DFT results

crystal & space group & functional & result \\
\hline
Ir5CuGa6 & P2/m & DFT (r2SCAN) & states at the Fermi level per eV per atom of its element (Ir 5d) 0.32; states at the Fermi level per eV per atom of its element (Cu 3d) 0.095; states at the Fermi level per eV per atom of its element (Ga 4s) 0.027; states at the Fermi level per eV per atom of its element (Ga 4p) 0.14 \\
Y4Mg3Ag & P4/mmm & DFT (r2SCAN) & states at the Fermi level per eV per atom of its element (Y 4d) 1.14; states at the Fermi level per eV per atom of its element (Ag 4d) 0.061 \\
MnTiTe3 & R-3 & r2SCAN+rVV10 & states at the Fermi level per eV per atom of its element (Mn 3d) 0.041; states at the Fermi level per eV per atom of its element (Ti 3d) 0.32; states at the Fermi level per eV per atom of its element (Te 5s) 0.001; states at the Fermi level per eV per atom of its element (Te 5p) 0.026 \\
Ta3WMn4 & Pmmm & DFT (r2SCAN) & states at the Fermi level per eV per atom of its element (Ta 5d) 0.19; states at the Fermi level per eV per atom of its element (W 5d) 0.42; states at the Fermi level per eV per atom of its element (Mn 3d) 0.29 \\
Zr6RuZn & I4/mmm & DFT (r2SCAN) & states at the Fermi level per eV per atom of its element (Zr 4d) 0.73; states at the Fermi level per eV per atom of its element (Ru 4d) 0.38; states at the Fermi level per eV per atom of its element (Zn 3d) 0.012 \\
Fe2AsS3 & Pm & DFT (r2SCAN) & states at the Fermi level per eV per atom of its element (Fe 3d) 0.10; states at the Fermi level per eV per atom of its element (As 4s) 0.001; states at the Fermi level per eV per atom of its element (As 4p) 0.064; states at the Fermi level per eV per atom of its element (S 3p) 0.050 \\
Ca2Pt2Sn3 & C2/m & DFT (r2SCAN) & states at the Fermi level per eV per atom of its element (Ca 3d) 0.37; states at the Fermi level per eV per atom of its element (Pt 5d) 0.21; states at the Fermi level per eV per atom of its element (Sn 5s) 0.054; states at the Fermi level per eV per atom of its element (Sn 5p) 0.36 \\
Sr2IrO4 & I4/mmm & DFT (r2SCAN) & states at the Fermi level per eV per atom of its element (Sr 4d) 0.039; states at the Fermi level per eV per atom of its element (Ir 5d) 1.21; states at the Fermi level per eV per atom of its element (O 2p) 0.19 \\
Sr2MgTaO6 & Fm-3m & DFT (r2SCAN) & states at the Fermi level per eV per atom of its element (Sr 4d) 0.033; states at the Fermi level per eV per atom of its element (Ta 5d) 0.007; states at the Fermi level per eV per atom of its element (O 2p) 0.53 \\
Mg5In8Sn & I-4 & DFT (r2SCAN) & states at the Fermi level per eV per atom of its element (In 5s) 0.12; states at the Fermi level per eV per atom of its element (In 5p) 0.35; states at the Fermi level per eV per atom of its element (Sn 5s) 0.096; states at the Fermi level per eV per atom of its element (Sn 5p) 0.39 \\
Rh2Si & Pnma & DFT (r2SCAN) & states at the Fermi level per eV per atom of its element (Rh 4d) 0.98; states at the Fermi level per eV per atom of its element (Si 3p) 0.16 \\
Ba5Pt2Zn5 & C2/m & DFT (r2SCAN) & states at the Fermi level per eV per atom of its element (Ba 5d) 0.93; states at the Fermi level per eV per atom of its element (Pt 5d) 0.17; states at the Fermi level per eV per atom of its element (Zn 3d) 0.006 \\
Pr3Rh4Sn13 & Pm-3n & DFT (r2SCAN) & states at the Fermi level per eV per atom of its element (Pr 5d) 0.40; states at the Fermi level per eV per atom of its element (Rh 4d) 0.21; states at the Fermi level per eV per atom of its element (Sn 5s) 0.043; states at the Fermi level per eV per atom of its element (Sn 5p) 0.25 \\
LaIrSi2 & Cmcm & DFT (r2SCAN) & states at the Fermi level per eV per atom of its element (La 5d) 0.57; states at the Fermi level per eV per atom of its element (La 4f) 0.079; states at the Fermi level per eV per atom of its element (Ir 5d) 0.38; states at the Fermi level per eV per atom of its element (Si 3p) 0.29 \\
YMgCu2 & Fm-3m & DFT (r2SCAN) & states at the Fermi level per eV per atom of its element (Y 4d) 1.47; states at the Fermi level per eV per atom of its element (Cu 3d) 0.11 \\
Ta6Mo5Au & Immm & DFT (r2SCAN) & states at the Fermi level per eV per atom of its element (Ta 5d) 0.36; states at the Fermi level per eV per atom of its element (Mo 4d) 0.51; states at the Fermi level per eV per atom of its element (Au 5d) 0.19 \\